Computed values

r²SCAN predicts that a SnS-type PbSnSeTe monolayer with Sn and Te on top and Pb and Se on the bottom (diagonal polar distortion, relaxed lattice parameters) (remark: not checked against measurements) has an energy relative to the polar form of 2.53 meV per 4-atom cell.
G0W0@ωB97X-D3(BJ)//ωB97X-D3(BJ) predicts that gaseous GaMe2(dmae) (name: (2-dimethylaminoethoxo)dimethylgallium) (remark: not checked against measurements) has a binding energy of occupied level 2 (counted from the highest, with levels of like energy grouped) of 9.6 eV, a binding energy of occupied level 3 (counted from the highest, with levels of like energy grouped) of 9.9 eV, a binding energy of occupied level 4 (counted from the highest, with levels of like energy grouped) of 10.3 eV, a binding energy of occupied level 5 (counted from the highest, with levels of like energy grouped) of 12.1 eV, a binding energy of occupied level 6 (counted from the highest, with levels of like energy grouped) of 13.2 eV and a binding energy of occupied level 7 (counted from the highest, with levels of like energy grouped) of 13.3 eV.
r2SCAN+rVV10//rev-vdW-DF2 predicts that the dissociation of adsorbed CH$_3$CH$_2$OH to adsorbed CH$_3$CH$_2$O and H on Rh(111) with 1.9 preadsorbed acetylacetonate ligands per nm² (1.57 nm² cell, acac: acetylacetonate) (remark: not checked against measurements; the slab's lower magnetic state isn't used) has a reaction energy (each species adsorbed separately) of 0.06 eV.
r2SCAN + one-dimensional multiphonon theory with HSE06 coupling predicts that interstitial O in wurtzite ZnO [P63mc] (net spin 1 μB at charge +1 and 0 μB at charge 0) (remark: one charge would lose its carrier to a band; from an extrapolated curve; such values missed their lab check badly, and real capture can be far faster) has a direct multiphonon capture cross-section at 300 K (hole capture at charge 0) of 4.9e-20 cm².
rev-vdW-DF2//r2SCAN+rVV10 predicts that the etch step (*Ge)2(*GeH)Si(OH) + HF(g) + HF(g) → (*Ge)(*GeH)SiF(OH) + *GeH + HF(g) (HF breaking the Si-Ge back bond, with a second HF as the proton's relay) on Si$_{0.5}$Ge$_{0.5}$(100) with Si–OH and Ge–H on every dimer, alternating between the two sides of the row (Si site, starting coordination 1 O (1.66 Å) + 3 Ge (2.39, 2.39, 2.46 Å), rupture of the 2.39 Å bond, lateral cell area 1.22 nm²) (remark: not checked against measurements; a better way to the gas may need less; one random arrangement of the alloy) has a desorption energy of the gaseous product of 0.33 eV.
HSE06 on r2SCAN geometries predicts that a Ga atom (bonded to 4 O; 3.28 Å from the defect) at interstitial H (charge -1; as H on metal; nearest metals Ga at 1.6 Å, Ga at 1.8 Å, Ga at 2.8 Å, Ga at 2.9 Å and Ga at 3.0 Å) in amorphous Ga2O3 (remark: such values missed their lab check; a learned potential made the glass; usually not the lowest form at this charge) has a quadrupole coupling C_Q of ⁷¹Ga of -14.9 MHz.
HSE06-D3(BJ)//r2SCAN+rVV10 with a ωB97M-V cluster correction gives the etch step (*O)2SiF2 + HCl(g) + NH3(g) → (*O)SiClF2 + *OH + NH3(g) (HCl breaking the Si-O back bond, with NH3 as the proton's relay; once the site has reacted with 1 HF) on (101) surface of α-cristobalite SiO$_2$ with a single-silanol density of 4.9 nm⁻² (cell area 1.63 nm²) (remark: not checked against measurements) a reaction energy (from the separated reactants to the separated products) of 0.22 eV and a reaction energy (from the separated reactants to the adsorbed products, before desorption) of -0.45 eV.
harmonic transition-state theory on r2SCAN+rVV10//rev-vdW-DF2 gives WO$_2$Cl$_2$* dissociation to WOCl$_2$* + O* over O-precovered (12.1 nm⁻²), Si-terminated tetragonal WSi$_2$(112) (supercell area of 1.24 nm²) (remark: the same calculation in rev-vdW-DF2 missed its lab check on clean surfaces' barriers; the surface itself rearranges; the layer rearranges into a higher form than its reference, and a lower one may exist; an adsorbed state may be short-lived; it may split as it lands; the barrier may be far too high, as the path may not begin at the reactant's lowest pose; may include a further rebuilding of the surface; only an estimate, as no saddle converged; may be too fast, as any rise to the separated fragments isn't counted) a log10 of the forward rate constant in s⁻¹ (200 °C) of 10.0, a log10 of the forward rate constant in s⁻¹ (300 °C) of 10.4 and a log10 of the forward rate constant in s⁻¹ (400 °C) of 10.7.